Calculations on diffusion of interstitial Ni in NbSi2 (P6222) with DFT-r2SCAN yield a magnetic moment of Ni at the transition state of 0 μB, a relaxation volume ΔV_rel at the transition state of 14.2 Å^3, a shortest Ni–Si separation in the transition-state geometry of 2.06 angstrom and a shortest Ni–Nb separation in the transition-state geometry of 2.48 angstrom.